DFT results

[r2SCAN] NiSrH6 in No. 166: atomic volume = 9.4 Å3/atom
[r2SCAN] Ga4InP3NSb in No. 8: atomic volume = 20.5 Å3/atom